First-principles data

Compound  Symmetry  System  Method  Mean atomic volume [Å^3/atom]
Hf2ZrCo  Cmc21  -2.4% uniaxial strain along [100]  HSE06  19